crystal	symmetry	system	method	remark	result
ZrSnSe4	#12	-	DFT-LDA	doubtful: it includes the strain energy of another functional's geometry	formation energy per atom -0.8 eV atom⁻¹
MgLiP	#189	(10-10) surface plane, 5.7 Å slab	GGA-PBE	-	CBM depth below vacuum 3.5 eV
Sb4SeS3I4	#6	-	PET-MAD-S 1.6+D3(BJ) (machine-learned potential)	-	mean atomic volume 30 A^3/atom
scandium aluminate	#161	-	revPBE	-	average electron effective mass 3.17 m_e
stannite copper cobalt tin sulfide	-	substitutional antimony on the cobalt site, 1-in-4 replacement	GGA-PBEsol	doubtful: the moment doesn't fit the electron count, so bands are partly filled on this k-mesh	total spin magnetic moment of the cell 2.849 μB; max. atomic spin moment m_s 1.803 μB
TiGeO4	#65	-	HSE	-	calculated E_gap 2.8 eV
ZrIr3	-	(111) film, about 9 Å thick	GGA-PBE	-	a-axis length 5.625 Å; average nearest-neighbor distance 2.748 Å; height difference Δz between the highest and lowest atoms 6.857 Å
ordered WSe1.5S0.5	#8	freestanding sheet, 2-layer	SevenNet-0+D3(BJ) (machine-learned potential)	-	cleavage energy 0.5 J/m^2
MgHgZn3S5	#160	(11-20) surface plane, 5.8 Å slab	PBE+D3	-	calculated E_gap 2.4 eV
MnCo2	#164	(0001) surface plane, 11.9 Å slab	DFT-LDA	doubtful: it includes the strain energy of another functional's geometry	surface energy γ 2.7 J/m^2
ZrVN2	#166	-	r²SCAN	-	mean atomic volume 10 A^3/atom
ScTaPb2Ge2	C2	-	DFT-LDA	doubtful: it includes the strain energy of another functional's geometry	formation energy per atom -0.1 eV atom⁻¹
HfO2	P42/nmc	(100) surface, 5.3 Å film	optB88-vdW	-	ionization potential 5.2 eV
magnesium aluminate	#74	-	GGA-PBEsol	-	a-axis length 5.661 Å; unit-cell edge length b 5.729 Å; length of lattice vector c 8.062 Å
HfTi2N3	#10	substitutional carbon on the nitrogen site (site 2 of 4), 16.7% C substitution	GGA-PBE	-	a-axis length 5.360 Å; unit-cell edge length b 3.108 Å; length of lattice vector c 7.575 Å; average distance from the dopant site to its 6 nearest neighbors 2.203 Å; relative change in volume per atom 1.081 %
V2Al5	#127	(100) surface plane, 13.4 Å slab	GGA-PBE	-	E_vac − E_F 4.2 eV
lautite (CuAsS)	Pnma	(010) surface, 5.6 Å film	PBE+D3(BJ)	-	ionization potential 4.9 eV
MnAlO3	P-1	N substituting for O (site 2 of 3), 1 in 18	r²SCAN	-	total spin magnetic moment of the cell 1 μB; max. atomic spin moment m_s 3.222 μB
Sc3RuC4	#71	(100) surface plane, 8.2 Å slab	DFT-LDA	-	E_vac − E_F 3.2 eV
aluminum antimonide	#1	neutral hydrogen at an interstitial site, calculated in a cell of 30 atoms	GGA-PBEsol	-	largest atomic shift in the host crystal 0.289 Å
ordered Sr0.5Ba0.5H2	#123	(101) surface plane, 7.1 Å slab	GGA-PBE	-	ionization potential 4.2 eV
Ga2Al2As3Sb	#160	(11-20) surface plane, 4.2 Å slab	GGA-PBE	-	ionization potential 5.3 eV
Fe3Co2Ni	#123	(110) surface plane, 4.1 Å slab	GGA-PBEsol	doubtful	spin polarization P close to the Fermi level -50.99 %
InGaAl4As6	#3	neutral native indium interstitial, calculated in a cell of 24 atoms	WC	-	calculated largest energy gap near the Fermi level 0.423 eV; calculated energy of the lowest unoccupied state relative to the highest occupied state 0.000 eV